Simulation summary

## TlCrP<sub>2</sub>Se<sub>7</sub> in C2, monoclinic
r²SCAN+rVV10 results
conduction-band effective mass: 0.89 m_e